First-principles data

When the reaction MoO2Br2 → MoO2Br* + Br* on bare W(110) (1.13 nm² cell) is calculated with r2SCAN+rVV10 (remark: the saddle may be that of another motion), the q<sub>B</sub>(reacting Mo, TS) from Bader charge analysis is 1.23 e and the q<sub>B</sub>(reacting Br, TS) from Bader charge analysis is -0.54 e.

When the reaction O-H* + Cu(hfac)2 → O-Cu(hfac)* + Hhfac (Cu(hfac)2 = bis(hexafluoroacetylacetonato)copper) at a full inhibitor layer of (dimethylamino)trimethylsilane (bound by SiMe3(NMe2) + H* → SiC3H9* + C2H7N; 2.8 per nm²) on amorphous SiO<sub>2</sub> film surface with an areal OH density of 4.1/nm² (cell footprint 1.45 nm²) is calculated with r2SCAN+rVV10 (remark: not checked against measurements; one patch of a glass that a learned potential made; the slab has a lower form), the transition-state energy relative to the separated reactants is 1.30 eV, the ΔE<sub>TS</sub>, inhibited minus uninhibited surface, each at its best site is 1.74 eV, the reaction energy from the separated reactants to the adsorbed products is 1.14 eV and the E(separated products) − E(separated reactants) is 0.64 eV.

When H2 adsorbed on TiN(111), with a full layer of O in the places of the next N, and H on one O in three, carrying the product of O-H* + Ru(tmm)(CO)3 → O-Ru(CO)3(tmm·H)* (cell footprint 0.93 nm²) is calculated with r2SCAN+rVV10 (remark: the precursor's own reaction is doubtful; the reference surface relaxed to a lower form), the μ<sub>cell</sub>(after adsorption) − μ<sub>cell</sub>(before adsorption), positive for the positive end outward is 0.00 e Å, the adsorption-induced work function change is 0.01 eV, the ΔE<sub>ZPE</sub> of adsorption is 0.07 eV and the entropy change on adsorption (harmonic approximation, 250 °C, 1 bar) is -82 J/(mol K).

We ran transition-state theory on optB88-vdW//r2SCAN+rVV10 on the reaction [C4H9S]* + Hf(MeCp)2Me2 → Me* + [C4H9S]Hf(MeCp)2Me (Hf(MeCp)2Me2 = dimethylbis(methylcyclopentadienyl)hafnium) at a full inhibitor layer of butanethiol (bound by BuSH → C4H9S* + ½ H2; 6.1 per nm²), less one molecule per cell, on bare Cu(111) (1.48 nm² cell, gas at 10 Pa) (remark: not checked against measurements; an inhibitor lifts off the surface, over an unknown barrier; from a constrained structure, not a true saddle; the final products' energy is unknown; with estimated vibrations) and found that its log10 of the net rate per site in s⁻¹ at 150 °C, ignoring competing reactions is -38.5, its log10 of the net rate per site in s⁻¹ at 250 °C, ignoring competing reactions is -31.6 and its log10 of the net rate per site in s⁻¹ at 350 °C, ignoring competing reactions is -26.9.

We ran transition-state theory on optB88-vdW//r2SCAN+rVV10 on the reaction [C2H3O2]* + Hf(NO3)4 → NO3* + [C2H3O2]Hf(NO3)3* at a full inhibitor layer of acetic acid (bound by AcOH + OH* → C2H3O2* + H2O; 6.7 per nm²), less one molecule per cell, on amorphous HfO<sub>2</sub> film surface with an areal OH density of 6.7/nm² (supercell area 1.19 nm², p<sub>gas</sub> = 10 Pa) (remark: not checked against measurements; from a constrained structure, not a true saddle; one patch of a glass that a learned potential made; with estimated vibrations) and found that its base-10 logarithm of the unimolecular rate constant from the adsorbed state in s⁻¹ at 250 °C is -3.4.

We ran r2SCAN+rVV10 on the reaction [C6H6N]* + Hf(MeCp)2Me2 → Me* + [C6H6N]Hf(MeCp)2Me* (Hf(MeCp)2Me2 = dimethylbis(methylcyclopentadienyl)hafnium) at a full inhibitor layer of aniline (bound by aniline → C6H6N* + ½ H2; 1.9 per nm²) on bare Ru(0001) slab (cell footprint 1.57 nm²) (remark: an unconfirmed saddle) and found that its reacting Hf–N bond distance at the saddle point is 2.48 Å, its reacting Hf–C bond distance at the saddle point is 2.50 Å and its reacting C–Ru bond distance at the saddle point is 2.35 Å.